First-principles data

formula  symmetry  case  method  remark  isotropic ⁹¹Zr hyperfine coupling a [MHz]
bixbyite yttria  -  F(O)-Zr(Y) associate, charge +1, spin 1/2, on the Y site with 6 O at a mean 2.28 Å, about C1 symmetry, nucleus: Zr with 5 O at 2.06 to 2.25 Å, part of the defect and with the most spin  PBEsol on HSE06 geometries  hardly checked against measurements for such a metal; much of the isotropic part may be the PAW potential's error; the isotropic part is numerically unsure by about 3 MHz; the orbital term is left out, and may be large; the isotropic part lacks core polarization  -199
monoclinic zirconium dioxide  -  Ta(Zr)-Hᵢ associate, charge +1, spin 1/2, about C1 symmetry, nucleus: Zr with 7 O at 2.05 to 2.28 Å, 3.43 Å from the atom with the most spin  HSE06  hardly checked against measurements for such a metal; this charge is never the stable one; the isotropic part is numerically unsure by about 3 MHz; the isotropic part lacks core polarization  -4.45
zircon-type ZrSiO₄  -  F(O)-P(Si) associate, charge -1, spin 1/2, about C1 symmetry, nucleus: Zr with 7 O at 2.14 to 2.33 Å and 1 F at 2.18 Å, with the most spin  r²SCAN on HSE06 geometries  hardly checked against measurements for such a metal; this charge is never the stable one; much of the isotropic part may be the PAW potential's error; the isotropic part is numerically unsure by about 3 MHz; the orbital term is left out, and may be large; the isotropic part lacks core polarization; in a test radical the isotropic part was over 25% off the all-electron value  59.8
ordered Hf₀.₅Zr₀.₅O₂  #7  F(O)-La(Hf) associate, polar orthorhombic phase, Hf and Zr in alternate (001) planes, charge -1, spin 1/2, on the O site with 1 Hf and 2 Zr at a mean 2.11 Å, about C1 symmetry, nucleus: Zr with 7 O at 2.07 to 2.21 Å, 3.31 Å from the atom with the most spin  PBEsol on HSE06 geometries  hardly checked against measurements for such a metal; much of the isotropic part may be the PAW potential's error; the isotropic part is numerically unsure by about 3 MHz; the orbital term is left out, and may be large; the isotropic part lacks core polarization  18.0
α-quartz SiO2  P3221  C on Si's site next to Zr on Si's site, charge +1, spin 1/2, about C1 symmetry, nucleus: Zr with 4 O at 1.90 to 2.07 Å, part of the defect, 2.98 Å from the atom with the most spin  HSE06  the isotropic part is numerically unsure by about 3 MHz; the isotropic part lacks core polarization  0.80
wurtzite aluminum nitride  -  Y(Al)-Zr(Al) associate, charge 0, spin 1/2, about Cs symmetry, nucleus: Zr with 5 N at 2.05 to 2.72 Å, part of the defect and with the most spin  DD-PBE0 on HSE06 geometries  hardly checked against measurements for such a metal; much of the isotropic part may be the PAW potential's error; the isotropic part is numerically unsure by about 3 MHz; the orbital term is left out, and may be large; the isotropic part lacks core polarization  69.8
monoclinic hafnia  #14  Sn(Hf)-Zr(Hf) associate, charge -1, spin 1/2, about C1 symmetry, nucleus: Zr with 7 O at 2.02 to 2.27 Å, part of the defect, 3.87 Å from the atom with the most spin  DD-PBE0 on HSE06 geometries  this charge is never the stable one; the isotropic part is numerically unsure by about 3 MHz; the isotropic part lacks core polarization  -1.43
monoclinic gallium(III) oxide  -  Be(Ga)-Zr(Ga) associate, charge +1, spin 1/2, on the Ga site with 4 O at a mean 1.84 Å and the Ga site with 6 O at a mean 2.00 Å, about C1 symmetry, nucleus: Zr with 6 O at 2.02 to 2.16 Å, part of the defect, 4.69 Å from the atom with the most spin  r²SCAN on HSE06 geometries  the isotropic part is numerically unsure by about 3 MHz; the isotropic part lacks core polarization; in a test radical the isotropic part was over 25% off the all-electron value  -0.10